{"compound": "an antiparallel bilayer of GaSe-type AlSe on PtSe2 sliding from AbC AccA to AbC BaaB stacking", "system": "sites lettered from the bottom, anions in capitals, strained to a common lattice", "method": "rev-vdW-DF2", "remark": "not checked against measurements", "lattice constant [Å]": 3.734, "change in the electrostatic potential step (vacuum above minus below) [mV]": -89.9, "switchable 2D polarization (half the magnitude of the change in the vertical dipole per area) [pC/m]": 0.398}
{"compound": "single-layer α-In2Se3-structured In2SSe2 with atomic planes S/In/Se/In/Se from the bottom up", "system": "relaxed from a polar start, fourfold metal below and sixfold above", "method": "PBEsol", "remark": "not checked against measurements; another form is lower than the polar one", "lattice constant [Å]": 3.963, "thickness between its outer atomic planes [Å]": 6.64, "height of the middle anion above the metals' mean [Å]": 0.419, "out-of-plane 2D polarization (positive upward) [pC/m]": -9.77, "electrostatic potential step (vacuum above minus below) [V]": -1.103}
{"compound": "WSe2, 6 layers, stacked AbA BcB CaC BcB CaC BcB", "system": "sites lettered from the bottom, anions in capitals", "method": "optB86b-vdW", "remark": "not checked against measurements", "lattice constant (fixed at the lone layer's) [Å]": 3.297, "electrostatic potential step (vacuum above minus below) [mV]": -50.9, "out-of-plane 2D polarization (positive upward) [pC/m]": -0.451}
{"compound": "antiparallel bilayer of Bi2SeTe2 sliding from AbCaB CbAcB to AbCaB AcBaC stacking", "system": "sites lettered from the bottom, anions in capitals", "method": "rev-vdW-DF2", "remark": "not checked against measurements", "lattice constant (fixed at the lone layer's) [Å]": 4.295, "change in the electrostatic potential step (vacuum above minus below) [mV]": -101.6, "switchable 2D polarization (half the magnitude of the change in the vertical dipole per area) [pC/m]": 0.450, "2D elastic constant C11 of one layer [N/m]": 60.2, "2D elastic constant C12 of one layer [N/m]": 14.9}
{"compound": "a bilayer of WSiGeN4 (N-Si-N-W-N-Ge-N from the bottom) sliding from AbBcBbA BaAcAaB to AbBcBbA CbBaBbC stacking", "system": "sites lettered from the bottom, anions in capitals", "method": "rev-vdW-DF2", "remark": "not checked against measurements", "lattice constant (fixed at the lone layer's) [Å]": 2.959, "change in the electrostatic potential step (vacuum above minus below) [mV]": 93.9, "switchable 2D polarization (half the magnitude of the change in the vertical dipole per area) [pC/m]": 0.416, "peak interlayer shear stress (out of AbBcBbA BaAcAaB stacking) [MPa]": 1108}
{"compound": "parallel bilayer of GaSe-type AlS on PtS2 sliding from AbC AbbA to AbC BccB stacking", "system": "sites lettered from the bottom, anions in capitals, strained to a common lattice", "method": "optB86b-vdW", "remark": "not checked against measurements", "lattice constant [Å]": 3.553, "change in the electrostatic potential step (vacuum above minus below) [mV]": -128.5, "switchable 2D polarization (half the magnitude of the change in the vertical dipole per area) [pC/m]": 0.569, "peak interlayer shear stress (out of AbC AbbA stacking) [MPa]": 402}
{"compound": "one-layer AlInS2Se sheet isostructural with α-In2Se3, atomic layers S-Al-Se-In-S counted from the bottom", "system": "relaxed from a polar start, fourfold metal below and sixfold above", "method": "r²SCAN", "remark": "not checked against measurements; another form is lower than the polar one", "lattice constant [Å]": 3.797, "thickness between its outer atomic planes [Å]": 6.22, "height of the middle anion above the metals' mean [Å]": 0.249, "out-of-plane 2D polarization (positive upward) [pC/m]": -16.54, "electrostatic potential step (vacuum above minus below) [V]": -1.868}
{"compound": "antiparallel bilayer of GaSe-type AlSe on SnS2 sliding from AbC AccA to AbC BaaB stacking", "system": "sites lettered from the bottom, anions in capitals, strained to a common lattice", "method": "r2SCAN+rVV10", "remark": "not checked against measurements", "lattice constant [Å]": 3.699, "biaxial strain of the SnS2 layer [%]": 1.19, "biaxial strain of the GaSe-type AlSe layer [%]": -1.14, "change in the electrostatic potential step (vacuum above minus below) [mV]": -43.9, "switchable 2D polarization (half the magnitude of the change in the vertical dipole per area) [pC/m]": 0.194, "interlayer binding energy (in AbC AccA stacking) [meV/Å²]": 14.93}
{"compound": "sliding vdW homobilayer of GaSe (0° twist, initial stacking AbbA BccB, final stacking AbbA CaaC)", "system": "at +4% biaxial strain, sites lettered from the bottom, anions in capitals", "method": "rev-vdW-DF2", "remark": "not checked against measurements", "lattice constant (fixed at the lone layer's with this strain) [Å]": 3.934, "change in the electrostatic potential step (vacuum above minus below) [mV]": 25.2, "switchable 2D polarization (half the magnitude of the change in the vertical dipole per area) [pC/m]": 0.111, "2D elastic constant C11 of one layer [N/m]": 53.8, "2D elastic constant C12 of one layer [N/m]": 7.9}
{"compound": "SnSSe (S-Sn-Se from the bottom) on SnS2 bilayer as its top layer slides from the AbC AbC into the AbC BcA stacking", "system": "sites lettered from the bottom, anions in capitals, strained to a common lattice", "method": "r2SCAN+rVV10", "remark": "not checked against measurements", "lattice constant [Å]": 3.694, "biaxial strain of the SnS2 layer [%]": 1.07, "biaxial strain of the SnSSe (S-Sn-Se from the bottom) layer [%]": -1.12, "magnitude of the electrostatic potential step across a lone SnSSe layer on this lattice [V]": 0.303, "change in the electrostatic potential step (vacuum above minus below) [mV]": -0.1, "switchable 2D polarization (half the magnitude of the change in the vertical dipole per area) [pC/m]": 0.000}
{"compound": "a bilayer of WSiGeN4 (N-Si-N-W-N-Ge-N from the bottom) on MoSi2N4 sliding from AbBcBbA BaAcAaB to AbBcBbA CbBaBbC stacking", "system": "sites lettered from the bottom, anions in capitals, strained to a common lattice", "method": "LDA", "remark": "not checked against measurements", "lattice constant [Å]": 2.905, "change in the electrostatic potential step (vacuum above minus below) [mV]": 0.3, "switchable 2D polarization (half the magnitude of the change in the vertical dipole per area) [pC/m]": 0.001, "sliding barrier (out of AbBcBbA BaAcAaB stacking) [meV per unit cell]": 44.84, "sliding barrier per area (out of AbBcBbA BaAcAaB stacking) [meV/Å²]": 6.136, "sliding barrier (out of AbBcBbA CbBaBbC stacking) [meV per unit cell]": 0.20}
{"compound": "a parallel bilayer of GaSe-type InS on SnSe2 sliding from AbC AbbA to AbC BccB stacking", "system": "sites lettered from the bottom, anions in capitals, strained to a common lattice", "method": "r2SCAN+rVV10", "remark": "not checked against measurements", "lattice constant [Å]": 3.836, "biaxial strain of the SnSe2 layer [%]": 0.53, "biaxial strain of the GaSe-type InS layer [%]": -0.52, "change in the electrostatic potential step (vacuum above minus below) [mV]": -8.3, "switchable 2D polarization (half the magnitude of the change in the vertical dipole per area) [pC/m]": 0.037, "interlayer binding energy (in AbC BccB stacking) [meV/Å²]": 15.33}
{"compound": "antiparallel bilayer of CdI2-type ZnBr2 on GaSe sliding from AbbA BaC to AbbA CbA stacking", "system": "sites lettered from the bottom, anions in capitals, strained to a common lattice", "method": "LDA", "remark": "not checked against measurements", "lattice constant [Å]": 3.686, "change in the electrostatic potential step (vacuum above minus below) [mV]": 23.7, "switchable 2D polarization (half the magnitude of the change in the vertical dipole per area) [pC/m]": 0.105, "sliding barrier (out of AbbA BaC stacking) [meV per unit cell]": 11.81, "sliding barrier per area (out of AbbA BaC stacking) [meV/Å²]": 1.003, "sliding barrier (out of AbbA CbA stacking) [meV per unit cell]": 11.70}
{"compound": "a bilayer of GaSe-type In2SeTe (Te-In-In-Se from the bottom) on GaSe-type In2SeTe (Se-In-In-Te from the bottom) sliding from AbbA BccB to AbbA CaaC stacking", "system": "sites lettered from the bottom, anions in capitals", "method": "LDA", "remark": "not checked against measurements", "lattice constant (fixed at the lone layer's) [Å]": 4.097, "change in the electrostatic potential step (vacuum above minus below) [mV]": 91.9, "switchable 2D polarization (half the magnitude of the change in the vertical dipole per area) [pC/m]": 0.407, "sliding barrier [meV per unit cell]": 25.04, "sliding barrier per area [meV/Å²]": 1.723, "peak interlayer shear stress [MPa]": 373}
{"compound": "stack of two antiparallel CdI2 monolayers slipping from the AbC AcB to the AbC BaC stacking sequence", "system": "sites lettered from the bottom, anions in capitals", "method": "optB86b-vdW", "remark": "not checked against measurements", "lattice constant (fixed at the lone layer's) [Å]": 4.231, "change in the electrostatic potential step (vacuum above minus below) [mV]": -14.3, "switchable 2D polarization (half the magnitude of the change in the vertical dipole per area) [pC/m]": 0.063, "2D elastic constant C11 of one layer [N/m]": 28.1, "2D elastic constant C12 of one layer [N/m]": 9.1}
{"compound": "a bilayer of MoSSe (S-Mo-Se from the bottom) on MoSSe (Se-Mo-S from the bottom) sliding from AbA BcB to AbA CaC stacking", "system": "under a vertical pressure of 8 GPa, sites lettered from the bottom, anions in capitals", "method": "optB86b-vdW", "remark": "not checked against measurements", "lattice constant (fixed at the lone layer's) [Å]": 3.225, "change in the electrostatic potential step (vacuum above minus below) [mV]": 312.6, "switchable 2D polarization (half the magnitude of the change in the vertical dipole per area) [pC/m]": 1.384, "2D elastic constant C11 of one layer [N/m]": 127.1, "2D elastic constant C12 of one layer [N/m]": 28.4}
{"compound": "HfSSe-on-HfS2 bilayer, with the HfSSe layer ordered Se-Hf-S upward, going from AbC AcB to AbC BaC stacking by sliding", "system": "sites lettered from the bottom, anions in capitals, strained to a common lattice", "method": "r2SCAN+rVV10", "remark": "not checked against measurements", "lattice constant [Å]": 3.656, "biaxial strain of the HfS2 layer [%]": 0.80, "biaxial strain of the HfSSe (Se-Hf-S from the bottom) layer [%]": -0.83, "magnitude of the electrostatic potential step across a lone HfSSe layer on this lattice [V]": 0.040, "change in the electrostatic potential step (vacuum above minus below) [mV]": -94.8, "switchable 2D polarization (half the magnitude of the change in the vertical dipole per area) [pC/m]": 0.420}
{"compound": "ZrSSe-on-SnSe2 bilayer, with the ZrSSe layer ordered S-Zr-Se upward, going from AbC AcB to AbC BaC stacking by sliding", "system": "sites lettered from the bottom, anions in capitals, strained to a common lattice", "method": "r2SCAN+rVV10", "remark": "not checked against measurements", "lattice constant [Å]": 3.773, "biaxial strain of the SnSe2 layer [%]": -1.11, "biaxial strain of the ZrSSe (S-Zr-Se from the bottom) layer [%]": 1.07, "magnitude of the electrostatic potential step across a lone ZrSSe layer on this lattice [V]": 0.092, "change in the electrostatic potential step (vacuum above minus below) [mV]": -9.7, "switchable 2D polarization (half the magnitude of the change in the vertical dipole per area) [pC/m]": 0.043}
{"compound": "bilayer of SnSSe (S-Sn-Se from the bottom) sliding from AbC AbC to AbC BcA stacking", "system": "sites lettered from the bottom, anions in capitals", "method": "r2SCAN+rVV10", "lattice constant (fixed at the lone layer's) [Å]": 3.736}
{"compound": "bilayer of HfSSe (Se-Hf-S from the bottom) on HfSSe (S-Hf-Se from the bottom) sliding from AbC AcB to AbC BaC stacking", "system": "sites lettered from the bottom, anions in capitals", "method": "rev-vdW-DF2", "remark": "not checked against measurements", "lattice constant (fixed at the lone layer's) [Å]": 3.675, "change in the electrostatic potential step (vacuum above minus below) [mV]": -169.4, "switchable 2D polarization (half the magnitude of the change in the vertical dipole per area) [pC/m]": 0.750, "2D elastic constant C11 of one layer [N/m]": 77.6, "2D elastic constant C12 of one layer [N/m]": 14.8}
{"compound": "SnSSe (Se-Sn-S from the bottom) on HfSe2 bilayer as its top layer slides from the AbC AbC into the AbC BcA stacking", "system": "sites lettered from the bottom, anions in capitals, strained to a common lattice", "method": "optB86b-vdW", "remark": "not checked against measurements", "lattice constant [Å]": 3.739, "change in the electrostatic potential step (vacuum above minus below) [mV]": -66.6, "switchable 2D polarization (half the magnitude of the change in the vertical dipole per area) [pC/m]": 0.295}
{"compound": "antiparallel heterobilayer of MgBr2 on ZrSe2 undergoing interlayer sliding from AbC AcB to AbC BaC", "system": "sites lettered from the bottom, anions in capitals, strained to a common lattice", "method": "r2SCAN+rVV10", "remark": "not checked against measurements", "lattice constant [Å]": 3.802, "biaxial strain of the ZrSe2 layer [%]": 0.28, "biaxial strain of the MgBr2 layer [%]": -0.48, "change in the electrostatic potential step (vacuum above minus below) [mV]": -40.3, "switchable 2D polarization (half the magnitude of the change in the vertical dipole per area) [pC/m]": 0.178, "interlayer binding energy (in AbC AcB stacking) [meV/Å²]": 13.52}
{"compound": "bilayer of GaSe-type Ga2SeTe (Se-Ga-Ga-Te from the bottom) sliding from AbbA BaaB to AbbA CbbC stacking", "system": "sites lettered from the bottom, anions in capitals", "method": "LDA", "remark": "not checked against measurements", "lattice constant (fixed at the lone layer's) [Å]": 3.865, "change in the electrostatic potential step (vacuum above minus below) [mV]": -38.2, "switchable 2D polarization (half the magnitude of the change in the vertical dipole per area) [pC/m]": 0.169, "sliding barrier (out of AbbA CbbC stacking) [meV per unit cell]": 19.10, "sliding barrier per area (out of AbbA CbbC stacking) [meV/Å²]": 1.476, "sliding barrier (out of AbbA BaaB stacking) [meV per unit cell]": 16.47}
{"compound": "AbbA BccB → AbbA CaaC sliding transition in GaSe-type Ga2SSe bilayers with Se faces at the interface (S-Ga-Ga-Se below, Se-Ga-Ga-S above)", "system": "sites lettered from the bottom, anions in capitals", "method": "LDA", "remark": "not checked against measurements", "lattice constant (fixed at the lone layer's) [Å]": 3.620, "change in the electrostatic potential step (vacuum above minus below) [mV]": 57.4, "switchable 2D polarization (half the magnitude of the change in the vertical dipole per area) [pC/m]": 0.254, "sliding barrier [meV per unit cell]": 12.63, "sliding barrier per area [meV/Å²]": 1.113, "peak interlayer shear stress [MPa]": 270}